| Crystal | Symmetry | Method | Result |
|---|---|---|---|
| Pd8GeP2 | C2/m | DFT (r2SCAN) | mean Bader charge (Pd) -0.08 e; mean Bader charge (Ge) 0.47 e; mean Bader charge (P) 0.08 e |
| HfTaNb3 | Cmcm | DFT (r2SCAN) | mean Bader charge (Hf) 0.62 e; mean Bader charge (Ta) -0.13 e; mean Bader charge (Nb) -0.16 e |
| MgIrAl5 | P4/mmm | DFT (r2SCAN) | mean Bader charge (Mg) 1.60 e; mean Bader charge (Ir) -5.15 e; mean Bader charge (Al) 0.71 e |
| CaYAgS3 | C2/m | DFT (r2SCAN) | mean Bader charge (Ag) 0.35 e; mean Bader charge (Ca) 1.56 e; mean Bader charge (Y) 2.02 e; mean Bader charge (S) -1.31 e |